Formula & Symmetry & Functional & Result \\
\hline
Ca2ZnGe2 & C2/m & r2SCAN meta-GGA & interband ε$_{2}$ at 3 eV 22; interband ε$_{2}$ at 5 eV 5.9 \\
SnPd$_{3}$La$_{4}$ & Pmm2 & r2SCAN meta-GGA & interband ε$_{2}$ at 3 eV 11; interband ε$_{2}$ at 5 eV 7.4 \\
Au$_{4}$Pt$_{2}$Ba & I4/mmm & r2SCAN meta-GGA & interband ε$_{2}$ at 3 eV 11; interband ε$_{2}$ at 5 eV 6.1 \\
Cu$_{2}$PdTi$_{2}$ & P4/nmm & r2SCAN meta-GGA & interband ε$_{2}$ at 0.5 eV 56; interband ε$_{2}$ at 0.75 eV 32; interband ε$_{2}$ at 1 eV 34; interband ε$_{2}$ at 1.25 eV 27; interband ε$_{2}$ at 1.5 eV 26; interband ε$_{2}$ at 2 eV 22 \\
Ni$_{4}$MgB & P6/mmm & r2SCAN meta-GGA & interband ε$_{2}$ at 0.5 eV 89; interband ε$_{2}$ at 0.75 eV 49; interband ε$_{2}$ at 1 eV 46; interband ε$_{2}$ at 1.25 eV 30; interband ε$_{2}$ at 1.5 eV 22; interband ε$_{2}$ at 2 eV 18 \\
PtPd$_{2}$Sc$_{4}$ & R$\bar{3}$m & r2SCAN meta-GGA & interband ε$_{2}$ at 3 eV 6.4; interband ε$_{2}$ at 5 eV 12 \\
CuIrGe$_{4}$ & I4/mcm & r2SCAN meta-GGA & interband ε$_{2}$ at 3 eV 22; interband ε$_{2}$ at 5 eV 14 \\
BiZr$_{2}$ & C2/m & r2SCAN meta-GGA & interband ε$_{2}$ at 0.5 eV 30; interband ε$_{2}$ at 0.75 eV 22; interband ε$_{2}$ at 1 eV 22; interband ε$_{2}$ at 1.25 eV 25; interband ε$_{2}$ at 1.5 eV 27; interband ε$_{2}$ at 2 eV 23 \\
MgCa$_{7}$ & I4/mmm & r2SCAN meta-GGA & interband ε$_{2}$ at 0.5 eV 52; interband ε$_{2}$ at 0.75 eV 23; interband ε$_{2}$ at 1 eV 16; interband ε$_{2}$ at 1.25 eV 15; interband ε$_{2}$ at 1.5 eV 9.5; interband ε$_{2}$ at 2 eV 3.8 \\
Ga$_{3}$PdSr$_{4}$ & Pmm2 & r2SCAN meta-GGA & interband ε$_{2}$ at 0.5 eV 53; interband ε$_{2}$ at 0.75 eV 40; interband ε$_{2}$ at 1 eV 22; interband ε$_{2}$ at 1.25 eV 15; interband ε$_{2}$ at 1.5 eV 20; interband ε$_{2}$ at 2 eV 10 \\
InPd$_{4}$La$_{2}$As$_{3}$ & P$\bar{4}$m2 & r2SCAN meta-GGA & interband ε$_{2}$ at 3 eV 10; interband ε$_{2}$ at 5 eV 8.6 \\
Al$_{2}$ZnAu$_{8}$ & C2/m & r2SCAN meta-GGA & interband ε$_{2}$ at 0.5 eV 67; interband ε$_{2}$ at 0.75 eV 48; interband ε$_{2}$ at 1 eV 49; interband ε$_{2}$ at 1.25 eV 52; interband ε$_{2}$ at 1.5 eV 41; interband ε$_{2}$ at 2 eV 21 \\
Ta$_{5}$Zr & Cmmm & r2SCAN meta-GGA & interband ε$_{2}$ at 0.5 eV 95; interband ε$_{2}$ at 0.75 eV 29; interband ε$_{2}$ at 1 eV 16; interband ε$_{2}$ at 1.25 eV 12; interband ε$_{2}$ at 1.5 eV 9.2; interband ε$_{2}$ at 2 eV 6.2 \\
Gd$_{2}$CCl & R$\bar{3}$m & r2SCAN meta-GGA & interband ε$_{2}$ at 0.5 eV 11; interband ε$_{2}$ at 0.75 eV 17; interband ε$_{2}$ at 1 eV 12; interband ε$_{2}$ at 1.25 eV 4.4; interband ε$_{2}$ at 1.5 eV 2.2; interband ε$_{2}$ at 2 eV 3.5 \\
GaRh$_{3}$Sr$_{2}$ & R$\bar{3}$m & r2SCAN meta-GGA & interband ε$_{2}$ at 3 eV 9.3; interband ε$_{2}$ at 5 eV 6.3 \\
Ga$_{8}$InMg$_{3}$ & P3m1 & r2SCAN meta-GGA & interband ε$_{2}$ at 3 eV 7.8; interband ε$_{2}$ at 5 eV 1.6 \\